Computed values

We ran HSE on Sn2Co2LaB (P4/mmm) and found that its magnetic moment per atom is 0.38 μB per atom.

When RuLaBa2O6 (P-1) (at p = 16 GPa) is calculated with r²SCAN+D3(BJ)-ATM (remark: not the ground state), the magnetic moment per atom is 0.30 μB per atom.

When MoTeS4 (P2/m) (+2% (100) biaxial strain) is calculated with PBEsol+SOC, the magnetic moment per atom is 0.32 μB per atom.

We ran rVV10+SOC on Pb2NiF6 (P-3) and found that its magnetic moment per atom is 0.22 μB per atom.

When Ba2CuAuO4 (P4/mmm) is calculated with optB86b-vdW, the magnetic moment per atom is 0.00 μB per atom.

We ran PBEsol+SOC on Mo4Mn (R-3m) (remark: not the ground state) and found that its magnetic moment per atom is 0.45 μB per atom.

When VTl2F6 (Fm-3m) ([111] axis strained uniaxially by -0.8%) is calculated with GGA-PBEsol, the magnetic moment per atom is 0.11 μB per atom.

When AlTiMg2 (F222) is calculated with GGA-PBEsol (remark: doubtful: it relaxed to a cell whose proportions differ from the given one's by over 8%), the magnetic moment per atom is 0.06 μB per atom.

We ran HSE on Fe5Al4Si (P4/mmm) (-1.5% biaxial strain in the (110) plane) (remark: doubtful: it relaxed to a cell whose proportions differ from the given one's by over 8%) and found that its magnetic moment per atom is 0.53 μB per atom.

We ran WC on Ti3Mg2 (R-3m) and found that its magnetic moment per atom is 0.40 μB per atom.

When NiCo2W (P4/mmm) (in the unit cell of TiCo2Ni) is calculated with DFT-LDA, the magnetic moment per atom is 0.00 μB per atom.

We ran GGA-PBEsol on Co2NiCu5 (I4/mmm) and found that its magnetic moment per atom is 0.44 μB per atom.

We ran MS-PBEl on MnTe (F-43m) and found that its magnetic moment per atom is 2.50 μB per atom.

We ran r²SCAN on EuLaPo2 (P4/mmm) (shear strain of +0.75% between the [001] and [100] directions) and found that its magnetic moment per atom is 1.76 μB per atom.

When NbCoGa2 (P4/mmm) is calculated with r²SCAN+rVV10, the magnetic moment per atom is 0.15 μB per atom.

When CuC2N2S2 (P-1) is calculated with HSE06+D3(BJ) (remark: not the ground state), the magnetic moment per atom is 0.14 μB per atom.